At the PET-OMat-S+D3(BJ) (machine-learned potential) level, monoclinic AsSb<sub>3</sub>Se<sub>3</sub>Te<sub>3</sub> (space group Cm, No. 8) shows a mean atomic volume of 28 Å³ per atom.